Formula & Symmetry & Case & Theory & Remark & Result & observed \\
\hline
Ca4PoTe3 & Pm-3m, cubic & - & DFT (PBEsol) & - & electron effective mass 0.33 electron masses & - \\
MgZn6O7 & R3m, rhombohedral & neutral Mg antisite on the Zn site (site 5 of 6), vs. pure elements, 42 atoms/cell & BLYP & doubtful: it includes the strain energy of another functional's geometry & formation energy -2.8 eV & - \\
Sr4Mg2Bi3P & Cm, monoclinic & - & DFT-LDA & - & hole mass (harmonic mean over directions) 0.329 m_e & - \\
scandium(III) sulfide & Fddd, orthorhombic & Bi replacing S (site 1 of 2), site fraction 1/24 & DD-r2SCANH & - & calculated widest gap near the Fermi level 0.441 eV; calculated gap between filled and empty levels 0.000 eV; net spin moment of the cell 1 μB; largest spin moment on one atom 0.325 μB & undoped Sc2S3 (Fddd): band gap 2.78 eV \\
Ir4Rh5Ni (1 1 0) surface & P4/mmm, tetragonal & 7.6 Å thick film & optPBE-vdW & - & work function 5.5 eV & - \\
Sr2In3 & Fdd2 & neutral Sr vacancy, 30-atom cell, In-rich & optB88-vdW & doubtful: it includes the strain energy of another functional's geometry & formation energy 1.2 eV & - \\
Zr3Ta4C7 & P1, triclinic & neutral C monovacancy (site 3 of 7), supercell size: 42 atoms & hybrid DFT (HSE06) & - & density of states within about 0.4 eV of the Fermi level 0.204 states/eV per atom & - \\
AgBS2 (0 0 1) surface & C2/c, monoclinic & 11.6 Å thick film & hybrid DFT (HSE06) & - & surface energy 0.2 J/m² & - \\